Calculations on the reaction O-H* + Mo(NtBu)2(NMe2)2 → O-Mo(NtBu)(NHtBu)(NMe2)2* (Mo(NtBu)2(NMe2)2 = bis(tert-butylimido)bis(dimethylamido)molybdenum) on amorphous SiO$_{2}$ with 4.1 OH/nm² (1.45 nm² supercell) with r²SCAN+rVV10 (remark: one patch of a glass that a learned potential made; the reference surface relaxed to a lower form; the slab has a lower form) yield a d$_{TS}$(H–N) of the bond formed in the reaction of 1.35 Å, a d$_{TS}$(Mo–O) of the bond formed in the reaction of 3.40 Å, a d$_{TS}$(O–H) of the bond cleaved in the reaction of 1.16 Å and a lower bound for the imaginary normal-mode frequency of the first-order saddle point of 618 cm^-1. With r²SCAN+rVV10, we obtain for the reaction SiMe3(OMe) → C4H11OSi* + H* (by C-H scission, with the H going to the surface's N; SiMe3(OMe) = methoxytrimethylsilane) on TiN (100), bare (1.16 nm² supercell) a d$_{TS}$(H–N) of the bond formed in the reaction of 1.25 Å, a d$_{TS}$(C–H) of the bond cleaved in the reaction of 1.53 Å and a lower bound for the imaginary normal-mode frequency of the first-order saddle point of 1189 cm^-1. Calculations on the reaction O-H* + SiMe3(NC4H8) → O-SiMe3* + pyrrolidine (first ligand exchange) on hydroxylated m-HfO$_{2}$($\bar{1}$11) with 2.3 terminal and 2.3 bridging OH groups per nm² (1.31 nm² surface cell) with r²SCAN+rVV10 yield a transition-state interatomic distance of the H–N bond made in the reaction of 1.05 Å, a transition-state interatomic distance of the Si–O bond made in the reaction of 2.47 Å, a d(O–H) at the TS (bond cleaved) of 1.72 Å, a d(Si–N) at the TS (bond cleaved) of 1.87 Å and a ν$_{i}$(TS), lower bound of 93 cm^-1. With r²SCAN+rVV10, we obtain for the reaction C2H2N3* + H* → triazole at a full inhibitor layer of 1,2,4-triazole (bound by triazole + OH* → C2H2N3* + H2O; 2.7 per nm²) on amorphous Al$_{2}$O$_{3}$ with 7.2 OH/nm² (1.11 nm² supercell) (remark: one patch of a glass that a learned potential made; the slab has a lower form) a d$_{TS}$(H–N) of the bond formed in the reaction of 1.24 Å, a d$_{TS}$(O–H) of the bond cleaved in the reaction of 1.45 Å and a lower bound for the imaginary normal-mode frequency of the first-order saddle point of 1137 cm^-1. With r²SCAN+rVV10, we obtain for the reaction C2H7ClNSi* + H* → C2H8ClNSi at a full inhibitor layer of dichlorodimethylsilane (bound by SiMe2Cl2 + H* → SiC2H6Cl* + HCl; 2.6 per nm²) on NH$_{2}$/NH-terminated amorphous Si$_{3}$N$_{4}$ (4.3 NH$_{2}$/nm², 4.3 NH/nm²) (1.16 nm² supercell) (remark: one patch of a glass that a learned potential made; the slab has a lower form) a d$_{TS}$(H–N) of the bond formed in the reaction of 1.27 Å, a d$_{TS}$(N–H) of the bond cleaved in the reaction of 1.45 Å, a d$_{TS}$(N–Si) of the bond cleaved in the reaction of 1.85 Å, a lower bound for the imaginary normal-mode frequency of the first-order saddle point of 1403 cm^-1 and a zero-point energy correction to the activation energy of -0.11 eV. Calculations on the reaction O-H* + O-Hf(NEtMe)3* → (O)2Hf(NEtMe)2* + HNEtMe (later ligand exchange; following O-H* + Hf(NEtMe)4 → O-Hf(NEtMe)3* + HNEtMe; the grafted Hf is bonded to one O and one OH of the surface) on hydroxylated hexagonal La2O3(0001), with 10.0 OH per nm² (1.20 nm² cell) with r²SCAN+rVV10 yield a transition-state interatomic distance of the H–N bond made in the reaction of 1.41 Å, a transition-state interatomic distance of the Hf–O bond made in the reaction of 2.20 Å, a d(O–H) at the TS (bond cleaved) of 1.16 Å, a d(Hf–N) at the TS (bond cleaved) of 2.36 Å and a ν$_{i}$(TS), lower bound of 797 cm^-1. Calculations on the reaction C6H6N* + H2 → aniline + H* at a full inhibitor layer of aniline (bound by aniline + OH* → C6H6N* + H2O; 2.7 per nm²) on amorphous TiO$_{2}$ with 4.1 OH/nm² (1.46 nm² supercell) with r²SCAN+rVV10 (remark: one patch of a glass that a learned potential made) yield a d$_{TS}$(H–N) of the bond formed in the reaction of 1.37 Å, a d$_{TS}$(H–Ti) of the bond formed in the reaction of 1.94 Å, an interatomic H–H distance at the TS for a bond that breaks of 0.99 Å, a d$_{TS}$(N–Ti) of the bond cleaved in the reaction of 2.09 Å, a lower bound for the imaginary normal-mode frequency of the first-order saddle point of 1220 cm^-1 and a zero-point correction to the activation energy measured from the separated reactants of 0.11 eV. Calculations on the reaction O-H* + Mo(NMe2)4 → O-Mo(NMe2)3* + HNMe2 (with further changes of bonds; Mo(NMe2)4 = tetrakis(dimethylamido)molybdenum) on amorphous Ta2O5 with 4.7 OH per nm² (1.27 nm² cell) with r²SCAN+rVV10 (remark: one patch of a glass that a learned potential made; the slab has a lower form) yield a d$_{TS}$(H–N) of the bond formed in the reaction of 1.59 Å, a d$_{TS}$(Mo–O) of the bond formed in the reaction of 2.27 Å, a d$_{TS}$(O–H) of the bond cleaved in the reaction of 1.05 Å, a d$_{TS}$(Mo–N) of the bond cleaved in the reaction of 2.16 Å and a lower bound for the imaginary normal-mode frequency of the first-order saddle point of 188 cm^-1. With r²SCAN+rVV10, we obtain for the reaction O-H* + Ta(NtBu)(NEt2)3 → O-Ta(NtBu)(NEt2)2* + HNEt2 (first ligand exchange) on amorphous InGaZnO4 with 6.9 OH per nm² (1.16 nm² cell) (remark: crowded by its periodic images; one patch of a glass that a learned potential made) a transition-state interatomic distance of the H–N bond made in the reaction of 1.43 Å, a transition-state interatomic distance of the Ta–O bond made in the reaction of 2.27 Å, a d(O–H) at the TS (bond cleaved) of 1.11 Å, a d(Ta–N) at the TS (bond cleaved) of 2.22 Å and a ν$_{i}$(TS), lower bound of 135 cm^-1.